DFT results

layered hexagonal (held flat) AlN with Zr on 6.25% of the cation sites and compensating vacancies on 2.08% of the cation sites, clamped to the wurtzite phase's (0001) plane at -2% biaxial strain, one quasi-random Al44Zr3N48 cell by r2SCAN meta-GGA (remark: not checked against measurements) → relative energy with respect to the wurtzite film 474.7 meV per formula unit
CH3CH(CH3)OH on Ru(0001) with 2.0 preadsorbed CH2CHCHCH2 per nm², 1.02 nm² cell by rev-vdW-DF2 → net Bader charge of the adsorbate -0.04 e, adsorption-induced work function change -0.38 eV, highest harmonic wavenumber of the adsorbate 3292 cm-1
the reaction Co(CO)2* → Co(CO)* + CO* on Al/Co-terminated CoAl(110) precovered with 6.6 CO per nm², 0.91 nm² cell by RPBE//rev-vdW-DF2 → reverse barrier height, E_b,rev, from products at infinite separation on the surface 0.74 eV, change in transition-state energy from the clean surface, with both energies relative to the gas 1.56 eV
CH3CH2OH(ad) → CH3CH2O(ad) + H(ad) on EtCp/Mo(110) (EtCp precoverage 2.3 × 10¹⁴ cm⁻²), 1.75 nm² cell by harmonic transition-state theory on optB88-vdW//rev-vdW-DF2 (remark: the same calculation in rev-vdW-DF2 missed its lab check on clean surfaces' barriers; any barrier to entering the layer is left out) → log10 of the reactive uptake coefficient at 300 °C, excluding site blocking by the layer -0.1